Calculated properties

crystal & symmetry & case & method & remark & surface energy [J/m2] \\
\hline
Zn7MnV16O48(001) & C2/m & - & r2SCAN meta-GGA & - & 0.67 \\
SrPd2Sn(10-12) & P6_3/mmc & - & r2SCAN meta-GGA & - & 0.91 \\
ScV2C2 & R-3m & (10-14) surface & r2SCAN meta-GGA & - & 1.89 \\
La2SbN & P4/nmm & (001) surface & r2SCAN+rVV10 & - & 0.48 \\
In5Al7S18(-111) & P1 & - & r2SCAN meta-GGA & - & 0.49 \\
Ta6CN2(11-21) & P-31m & - & r2SCAN meta-GGA & - & 2.72 \\
Mg4CdS5(201) & C2/m & - & r2SCAN+rVV10 & - & 0.76 \\
Ni6Zn2C(101) & P4/mmm & - & r2SCAN meta-GGA & - & 2.23 \\
Sc2WAl3(310) & P4_332 & - & r2SCAN meta-GGA & - & 1.63 \\
Ba4Tb8Rh14Ir9(001) & P2/m & - & r2SCAN meta-GGA & - & 0.93 \\
La6(NH2)2As5 & C2/m & (001) surface & r2SCAN+D4 & - & 0.12 \\
Ra7Ba25O32(21-31) & R-3m & - & r2SCAN meta-GGA & - & 0.57 \\
Sr(HF2)2(210) & Fddd & - & r2SCAN meta-GGA & - & 0.38 \\
Ge2MoO6(102) & P4_2/mnm & - & r2SCAN+U & - & 1.31 \\
Ta4PtZn2(111) & Cmmm & - & r2SCAN meta-GGA & - & 2.57 \\
MnFe6Al(011) & Cmmm & - & r2SCAN meta-GGA & - & 2.35 \\
Zr2RhB6 & Pbam & (021) surface & r2SCAN meta-GGA & - & 2.48 \\
Ba3V4O13(001) & C2/c & - & r2SCAN meta-GGA & - & 0.55 \\
Tl4Nb2S11(10-1) & C2 & - & r2SCAN meta-GGA & - & 0.12 \\
Pd2CuGa(112) & I4/mmm & - & r2SCAN meta-GGA & - & 1.39 \\
CaSn(101) & Cmcm & - & DFT (PBEsol) & - & 0.65 \\
K2ZnSi4 & P-4m2 & (210) surface & r2SCAN meta-GGA & - & 0.25 \\
ZnAl2Se4(102) & I-4 & - & r2SCAN+rVV10 & - & 0.75 \\
HfZr2O6(110) & Pca2_1 & - & r2SCAN meta-GGA & - & 1.53 \\
ZrCu(130) & Cmcm & - & r2SCAN meta-GGA & - & 1.72 \\
K2Ni2Si2O7(001) & C2/m & - & r2SCAN+U & - & 0.57 \\
Ac3Ru4Ge13(211) & Pm-3n & - & r2SCAN meta-GGA & perhaps lowered by a distortion & 0.97 \\
CaRe2O8(0001) & P-3m1 & - & r2SCAN meta-GGA & - & 0.09 \\
Ge8AsTe(021) & Cmc2_1 & - & r2SCAN+D4 & may be polar & 0.93 \\
Ta19Pt3Zn8(310) & Cm & - & r2SCAN meta-GGA & - & 2.40 \\
Mg2CdS3(132) & Fdd2 & - & r2SCAN meta-GGA & - & 0.61 \\
Fe4Pd4B(101) & I4/mmm & - & r2SCAN meta-GGA & - & 1.56 \\